the aqueous half-reaction [MoO3F2(H2O)]²⁻ + e⁻ ⇌ [MoO2F2(OH)2]³⁻ was studied in ωB97M-V/SMD//B3LYP-D4 with no outer waters and a literature proton hydration energy (remark: this method missed its lab check; the method's mean absolute error on like measurements is 0.49 V), where its standard reduction potential vs SHE equals -1.26 V. The etch step (*N)2(*NH)Si(OH) + H2O(g) → (*N)2Si(OH)2···*NH2 (H2O adding across the Si-N back bond (to *NH)) on β-Si3N4(0001) with 6.0 OH and 6.0 NH per nm² (1.50 nm² cell) was studied in RPBE//r²SCAN+rVV10 (remark: r2SCAN+rVV10 missed its lab check on barriers; the surface is metastable, as it has a lower form), where its activation barrier (from the adsorbed state) equals 2.28 eV, its transition-state energy (relative to the separated reactants) equals 2.05 eV and its reverse barrier equals 0.40 eV. Within r²SCAN+rVV10, wurtzite AlN with Lu on 16.7% of the cation sites ((0001) film at +1% biaxial strain, one quasi-random Al40Lu8N48 cell, single domain) (remark: not checked against measurements) is found to have a piezoelectric constant e33 of 2.09 C/m², a piezoelectric constant e31 of -0.66 C/m², a piezoelectric constant e15 of -0.25 C/m² and a piezoelectric constant e31,f of a clamped film of -1.59 C/m². Within HISS, the O-site N dopant in low-density a-InGaZnO4 (5.24 g/cc) (remark: a learned potential made the glass; not checked against measurements, and a related check on crystals missed; a single hole may be bound too weakly) is found to have a standard deviation over sites of the transition level (+1/0) of 0.45 eV, a standard deviation over sites of the transition level (0/-1) of 0.40 eV, a standard deviation over sites of the transition level above valence band (+1/0) of 0.44 eV and a standard deviation over sites of the transition level above valence band (0/-1) of 0.41 eV. The H–vacancy complex in cubic aluminum (Fm-3m, no. 225) (H in 3-fold Al coordination) was studied in RPBE on rescaled r²SCAN geometries, where its binding energy of interstitial H to the vacancy (positive if they attract, without zero-point energy) equals 0.40 eV and its binding energy of interstitial H to the vacancy (positive if they attract, with zero-point energy from r2SCAN) equals 0.41 eV. Within PBEsol ΔSCF on r²SCAN+rVV10 geometries, an F atom (bonded to Si, and to Mo of the surface) of intact adsorbed SiF4 on Mo(110), with half a layer of O in threefold hollows (2×1) (coverage 0.89 per nm²) (remark: its lab check passed, but had no case like this; partly dissociated, with a bond stretched by over 18%; at best metastable, as a reacted form is lower) is found to have a core-level F 1s binding energy (from the Fermi level, calibrated to one measured line) of 684.57 eV. Within rev-vdW-DF2, an ordered monolayer of the phosphonic acid C12H27O3P (R-PO(OH)2 → RPO3H* + ½ H2, R = dodecyl) on adsorbate-free Cu(111) surface (3.64 molecules per square nanometre, with 1 in the computational cell) (remark: this kind of calculation missed its lab check) is found to have a monolayer thickness (from the uncoated surface's top atom to the molecules', not counting H) of 12.6 Å. Within B2GP-PLYP-D3(BJ)//ωB97X-D3(BJ), the gas-phase dissociation RuCp → Ru + Cp (remark: not checked against measurements; an atom's spin-orbit lowering may be too small) is found to have a bond dissociation energy at 0 K of 3.43 eV. A freestanding (112) thin film (t = 1.09 nm) of tetragonal niobium phosphide (I4_1md, no. 109) (Nb-terminated upper face, dissimilar lower face, 10 atomic layers) was studied in PBEsol on rescaled r²SCAN geometries (remark: not checked against measurements), where its excess energy over the bulk crystal (0 K) equals 0.427 eV/atom and its excess energy per nominal surface area (0 K) equals 2.37 J/m². the gas-phase dissociative electron attachment e⁻ + AlMe3 → AlMe2⁻ + CH3 was studied in B2GP-PLYP-D3(BJ)//ωB97X-D3(BJ) (remark: not checked against measurements), where its thermochemical threshold energy at 0 K equals 2.64 eV. Within PBE0-D3(BJ)//ωB97X-D3(BJ), the gas-phase dissociative ionization e⁻ + Ga(iPr)3 → Ga(iPr)2 + iPr⁺ + 2 e⁻ (remark: not checked against measurements) is found to have a thermochemical threshold energy at 0 K of 9.98 eV. Ta on W's site in free-standing monolayer WSe2 (2H) under 2% biaxial tension was studied in r²SCAN+rVV10 (remark: such values missed their lab check), where its transition level above valence band (0/-1) equals 0.46 eV, its transition level below conduction band (0/-1) equals 0.99 eV and its transition level relative to the vacuum level (0/-1) equals -4.97 eV. The reaction Si-O + H2O → Si-OH + H-O of one molecule with one Si-O bond in MgSiO3 (amorphous) (for one representative 1.62 Å Si–O bond, attacked Si coordinated by 4 O, leaving O by 2 Si, Si–O–Si angle 122°) was studied in r²SCAN+rVV10 (remark: not checked against measurements; a learned potential made the glass; other bonds change too; the search is unsure in glasses with a metal), where its energy of the molecule beside the bond before it reacts (relative to the free gas and the empty glass) equals -0.91 eV. The reaction O-H* + Ru(tmm)(CO)3 → O-Ru(CO)3(tmm·H)* (Ru(tmm)(CO)3 = tricarbonyl(trimethylenemethane)ruthenium) at a full inhibitor layer of pivalic acid (bound by tBuCOOH + OH* → C5H9O2* + H2O; 0.7 per nm²) on methylated amorphous SiO2 (a model of SiOCH), with 2.8 Si-CH3 and 1.4 OH per nm² (1.45 nm² cell, gas at 10 Pa) was studied in transition-state theory on ωB97M-V//r²SCAN+rVV10 (remark: not checked against measurements; one patch of a glass that a learned potential made; the product can fall back, so it assumes a further step that takes 1 s; the slab may have a lower form; with estimated vibrations), where its log10 of the net rate per site in s⁻¹, ignoring competing reactions (150 °C) equals -14.0, its log10 of the net rate per site in s⁻¹, ignoring competing reactions (250 °C) equals -12.6 and its log10 of the net rate per site in s⁻¹, ignoring competing reactions (350 °C) equals -12.8. Within B2GP-PLYP-D3(BJ)//ωB97X-D3(BJ), the reaction BCl3(AsH3)(g) → BCl3(g) + AsH3(g) (remark: not checked against measurements) is found to have a bond dissociation energy at 0 K of 0.01 eV. gaseous Sb(CF3) (name: (trifluoromethyl)antimony) was studied in CCSD(T)//ωB97X-D3(BJ) (remark: not checked against measurements), where its vertical ionization energy equals 9.07 eV, its adiabatic ionization energy equals 9.09 eV, its vertical electron affinity equals 1.72 eV, its adiabatic electron affinity equals 1.82 eV and its anion vertical detachment energy equals 1.88 eV. the reaction Rh(acac)(CO)2* + O* → Rh(acac)(CO)* + CO2* on Rh(111) (acac: acetylacetonate) was studied in r²SCAN+rVV10//rev-vdW-DF2 (remark: this method puts whole depositions too far uphill; the slab's lower magnetic state isn't used), where its reaction energy (each species adsorbed separately) equals 1.02 eV. A C atom (in CH3O2; bonded to 2 H and 2 O) of reacted HCOOH (turned into CH3O2 (with H from the slab, on Si)) on silicon (100) surface in the 2×1 reconstruction with one hydrogen atom bonded to each dimer atom (adsorbate coverage of 0.85 per nm²) was studied in PBEsol ΔSCF on r²SCAN+rVV10 geometries (remark: other products may be lower), where its core-level C 1s binding energy (from the vacuum level of the adsorbate-free surface, calibrated to one measured line) equals 292.45 eV. Within r²SCAN+rVV10 on rescaled rev-vdW-DF2 geometries, the N-terminated (10-11) surface of epsilon-phase TaN containing one C-on-Ta point defect at a depth of 3.7 Å (C displaced from the lattice site after relaxation) (remark: the same calculation in rev-vdW-DF2 missed its lab check on pure metals; metastable, as a structure with a displaced host atom lies over 1 eV lower) is found to have a substitution energy (C taken from gaseous CH4 minus 2 H2, Ta returned to solid Ta) of 8.94 eV. Within hybrid DFT (HSE06), As at the Al position in alpha-alumina (charge-state-specific ground-state geometry) (remark: not checked against measurements) is found to have a relaxation volume (charge 0) of 9.3 Å³, a slope of the formation energy with tensile biaxial strain in the (001) plane (charge 0) of -277 meV/% and a slope of the formation energy with tensile strain under uniaxial stress along [100] (charge 0) of -97 meV/%. Within DD-RSH-CAM, Mo in an interstitial position in wurtzite beryllium oxide (remark: a lower state may be missing; less sure for a partly filled d or f shell; the host's gap may be too wide; the guest may have taken a host atom's site; this method missed its lab check) is found to have a transition level above valence band (+4/+3) of 2.41 eV and a transition level below conduction band (+4/+3) of 9.26 eV. Within r²SCAN+rVV10//rev-vdW-DF2, the reaction cyclo[CH(O)CHCHCHCHCH]* → cyclo[CCH(O)CHCHCHCH]* + H* on Ru(10-11) (remark: not checked against measurements) is found to have a reaction energy (each species adsorbed separately) of 0.05 eV. (La,Ce):HfO2, tetragonal P42/nmc, 6.25% La plus 3.12% Ce cation-site substitution with compensating vacancies on 1.56% of O sites (stress-free, Hf29La2CeO63 SQS supercell, one configuration) was studied in r²SCAN+rVV10 (remark: the tetragonal cell is distorted, and is tetragonal only on average), where its density equals 10.124 g/cm³ and its effective polar phonon frequency equals 252 cm-1. a self-supporting (100)-cut sheet of tetragonal anatase (I41/amd) TiO2 made up of 8 layers of cations (2×1 cell, with 2 × (O replaced by 2 F) on each face per 72 Å² cell) was studied in one-shot HSE06 on r²SCAN+rVV10 orbitals and geometries (remark: not checked against measurements; these methods wrongly put other TiO2 phases below rutile), where its energy relative to the bulk rutile (P42/mnm) phase and free HF and H2O at 0 K equals -89.6 meV per cation and its energy of the crystal that it was cut from relative to the bulk rutile (P42/mnm) phase equals -90.5 meV per cation. Within DFT (r2SCAN), (O2)_i in a-InZnO (In:Zn = 1:3) (referenced to O2 gas with the Fermi level at the bottom of the conduction band, in the configuration beside a void that for defect charge 0 is triplet O2, one oxygen atom bonded to no metal and the other to zinc at 2.27 Å) (remark: a learned potential made the glass; not checked against measurements, and a related check on crystals missed; without dispersion; one site in one model; includes a lasting rearrangement of the glass) is found to have a formation energy (charge -2) of 0.26 eV. Within r²SCAN+rVV10//rev-vdW-DF2, SiCl3F adsorbed on Co/Si-terminated CoSi(100) (remark: the same calculation in rev-vdW-DF2 missed its lab check on binding energies; the slab's lower magnetic state isn't used) is found to have a harmonic free energy of adsorption at 10 Pa (200 °C) of 0.54 eV, a harmonic free energy of adsorption at 10 Pa (300 °C) of 0.79 eV and a harmonic free energy of adsorption at 10 Pa (400 °C) of 1.03 eV. Within r²SCAN+rVV10, the etch step (*Si)Si(OH)3 + H2O(g) → *SiH + Si(OH)4(g) (H2O breaking the last Si-Si back bond; once the site has reacted with 2 H2O) on (2×1) Si0.5Ge0.5(100) with one hydrogen atom chemisorbed on each atom of the surface dimers (starting coordination of the Si site: 3 O at 1.63, 1.64, 1.65 Å + 1 Si at 2.36 Å, scissile bond 2.36 Å, A_cell = 1.22 nm²) (remark: one random arrangement of the alloy) is found to have a zero-point correction to the activation barrier (from the adsorbed state) of 0.00 eV, a zero-point correction to the transition-state energy (relative to the separated reactants) of 0.10 eV and a zero-point correction to the adsorption energy before reaction of 0.1 eV. A complex of a Ga vacancy and F at the N position in wurtzite gallium nitride (charge -1, atom: N with 3 Ga at 1.85 to 1.86 Å, 2.1 Å from the defect) was studied in PBEsol ΔSCF on r²SCAN geometries (remark: such values missed their lab check), where its core-level N 1s binding-energy shift (relative to the perfect crystal) equals -1.80 eV. Within ωB97M-V/SMD//B3LYP-D4, the third transition state in the aqueous cleavage of the P-O bond of PO(OH)2-OPO(OH)2 (a cluster model of phosphosilicate glass) by HF (3 further explicit waters, etchant at 1 mol/L, associative path; at this point: P-O breaks and H transfer) is found to have a P-O Wiberg bond order (bond to the leaving group) of 0.25, an intrinsic atomic orbital charge on the central P of 2.31 e and an intrinsic atomic orbital charge on the leaving O of -1.05 e. The reaction Si-O + NH3 → Si-NH2 + H-O of one molecule with one Si-O bond in organosilica glass (SiCOH) with Si:CH3 = 3:1 (model composition Si30C10O55H30) (before reaction, molecule next to a 1.62 Å scissile bond chosen as representative, where the attacked silicon has 4 O ligands and the leaving oxygen binds 2 Si at 137° to the bond) was studied in r²SCAN+rVV10 (remark: the glass is a bond-switching model), where its Bader charge of the attacked Si equals 3.27 e, its Bader charge of the leaving O equals -1.64 e, its Bader charge of the molecule's N equals -1.19 e and its Bader charge of the transferred H equals 0.39 e. the gas-phase ion-pair formation e⁻ + SnH(OH)2 → Sn(OH)2⁺ + H⁻ + e⁻ was studied in r²SCAN-D4//ωB97X-D3(BJ) (remark: not checked against measurements), where its thermochemical threshold energy at 0 K equals 9.60 eV. the gas-phase reaction In(Me-amd)3 → In(Me-amd)2 + Me-amd (Me-amd: N,N'-dimethylacetamidinato) was studied in PBE0-D3(BJ), where its shortest In-N distance to the leaving ligand in the reactant equals 2.238 Å, its longest In-N distance to the leaving ligand in the reactant equals 2.243 Å, its total Wiberg-Mayer bond order to the leaving ligand equals 0.84, its Bader charge on the leaving ligand in the reactant equals -0.61 e and its electronic dissociation energy to unrelaxed fragments equals 349 kJ/mol.